rev-vdW-DF2 run on CHCHCHCHCHCH/Ni(111) adsorption system finished: minimum bond length from adsorbed-species carbon to surface nickel = 1.89 Å, largest C-C bond length inside the adsorbate = 1.45 Å
rev-vdW-DF2 run on CH3N(C)CH2CH2NCH2 on the Al/Ni-terminated (110) surface of NiAl finished: minimum bond length from adsorbed-species carbon to surface nickel = 1.92 Å, minimum bond length from adsorbed-species carbon to surface aluminum = 2.17 Å, minimum bond length from adsorbed-species nitrogen to surface aluminum = 1.91 Å, minimum bond length from adsorbed-species nitrogen to surface nickel = 2.04 Å, longest intra-adsorbate C-N bond length = 1.47 Å, r(C–C) within the adsorbate = 1.54 Å